Computed values

According to DFT-r2SCAN, LaAsO$_{3}$ (R3m, rhombohedral) has a mean atomic volume of 20 Å³ per atom.